First-principles data

1. Cs3Sm2BiTe6 (No. 12): r2SCAN+rVV10 average volume per atom 40 Å3/atom
2. C14H16CdI2N4O2 (No. 15): r2SCAN+rVV10 number of electrons in occupied 2p states per N atom 3.7, N 2p-band center vs. VBM (occupied states) -4.99 eV, number of electrons in occupied 1s states per H atom 0.7, H 1s-band center vs. VBM (occupied states) -5.45 eV, number of electrons in occupied 4d states per Cd atom 10, Cd 4d-band center vs. VBM (occupied states) -6.93 eV
3. MnCrV4O12 (No. 1): r2SCAN+U hole effective mass at 12 degrees from the crystallographic c direction 1.4 m_e, hole mass 18° off the bc-plane normal 4.0 m_e
4. face-centered cubic Tm: DFT-r2SCAN C_abs/V of a small sphere in water (400–700 nm) 20 μm²/μm³, C_abs/V of a small sphere in water (700–1350 nm) 6.8 μm²/μm³
5. HfTaSb (No. 139): DFT-r2SCAN (remark: metallic, and in good metals electrons carry most of the heat) bulk modulus divided by modulus of rigidity 3.40, P-wave velocity VP 3.92 km s⁻¹, transverse speed of sound 1.80 km s⁻¹, vm 2.03 km s⁻¹, Debye temperature (ΘD) 220 K, minimum lattice thermal conductivity κ_min 0.55 W/(m·K)
6. Pb2P2O7 (No. 2): DFT-r2SCAN VB1–VB2 splitting 0.01 eV
7. Rh12ZnB6 (No. 204): DFT-r2SCAN d ln μ/d ln V of the magnetic moment μ 7.08, bulk modulus (K) 233 GPa
8. Na2Sc2PaSe6 (No. 12): r2SCAN+rVV10 magnetization M 0.1 μB per atom